HSE06 gives Ti3HfO8 (Pm) a calculated minimum direct energy gap of 4.763 eV.

GW (G0W0 from LDA) predicts that tetragonal PbTiO3 (P4mm) (+2.4% biaxial strain in the (100) plane) has a calculated minimum direct energy gap of 4.167 eV.